HSE06 hybrid DFT run on O vacancy with added 2 F near the interface of SiO2 on the polar faces of 4H-SiC, 0.7 Å into a-SiO2 from interface 2 (a-SiO2 on C-face (000-1) 4H-SiC) (remark: one site in one model; its depth differs with its charge; not checked against measurements) finished: total energy gain from adding 2 free F atoms, charge state -1 throughout = 9.73 eV, binding energy (positive if bound) relative to 2 free F atoms (Fermi level at the CBM of 4H-SiC) = 9.54 eV
HISS run on O vacancy decorated with 2 F atoms near the amorphous HfO2/amorphous InGaZnO4 interface, 2.0 Å into the a-InGaZnO4 from interface 2 (remark: one site in one model; a nearby site is lower; a lower state of another sort isn't counted; a lower structure may be missing; the defect moves or rebonds away from this site; not checked against measurements) finished: total energy gain from adding 2 free F atoms, charge state +2 throughout = 6.74 eV, passivation energy gain relative to 2 free F atoms (positive = bound), for the Fermi level at EV in a-InGaZnO4 = 6.74 eV, total detachment energy of 2 F to free atoms, Fermi level at midgap of amorphous InGaZnO4 = 6.74 eV
HISS run on an N vacancy with added 2 F near the interface of SiO2 on GaN(1-100), 0.5 Å into the GaN from interface 1 (remark: one site in one model; includes a wider rearrangement of the stack; the carrier is trapped on other atoms nearby; not checked against measurements) finished: total energy gain from adding 2 free F atoms, charge state 0 throughout = 9.50 eV
HISS run on V_O + 2F defect close to the orthorhombic HfO2(100)/amorphous SiO2 interface, d = 0.3 Å from interface 1, in the o-HfO2 region (remark: one site in one model; includes a wider rearrangement of the stack; not checked against measurements) finished: total energy gain from adding 2 free F atoms, charge state +1 throughout = 8.89 eV
HSE06+D3(BJ) run on V_S–2F complex near the a-HfO2/monolayer MoS2 interface, 1.5 Å from interface 1 in monolayer MoS2 (remark: one site in one model; not checked against measurements) finished: total energy gain from adding 2 free F atoms, charge state 0 throughout = 8.47 eV, total energy gain from adding 2 free F atoms, charge state -2 throughout = 8.34 eV, binding energy (positive if bound) relative to 2 free F atoms (Fermi level at mid-gap of monolayer MoS2) = 8.47 eV, binding energy (positive if bound) relative to 2 free F atoms (Fermi level at the CBM of monolayer MoS2) = 8.35 eV
HSE06 hybrid DFT run on V_O + 2F defect close to the orthorhombic Hf0.5Zr0.5O2(100)/amorphous Al2O3 interface, 0.0 Å into the a-Al2O3 from interface 1 (remark: one site in one model; a lower structure may be missing; includes a wider rearrangement of the stack; not checked against measurements) finished: total energy gain from adding 2 free F atoms, charge state +2 throughout = 5.87 eV, binding energy (positive if bound) relative to 2 free F atoms (Fermi level at the VBM of orthorhombic Hf0.5Zr0.5O2) = 5.87 eV
r2SCAN meta-GGA run on an O vacancy with added 2 F near the interface of Si4O5N2 on Si(001), 0.6 Å into the Si from interface 2 (remark: one site in one model; a nearby site is lower; a lower state of another sort isn't counted; not checked against measurements) finished: total energy gain from adding 2 free F atoms, charge state 0 throughout = 9.44 eV, dissociation energy into 2 free F atoms, Fermi level at the VBM of Si = 9.44 eV, E_bind (positive = bound) referenced to 2 F atoms in vacuum, EF = (E_VBM + E_CBM)/2 of Si = 9.44 eV, binding energy relative to 2 free F atoms (positive if bound), Fermi level at the CBM of Si = 9.44 eV